Computed values

Task: estimate the HSE06 result for rhombohedral AlGaPAs (space group R3m) (uniaxially strained by -1% along [0001]) (remark: without LO-TO splitting).
Answer: highest Γ-point phonon frequency 438 1/cm

Q: What does GGA-PBEsol give for tetragonal LiRbS (space group P4/nmm) (remark: without LO-TO splitting)?
A: The highest Γ-point phonon frequency is 392 1/cm.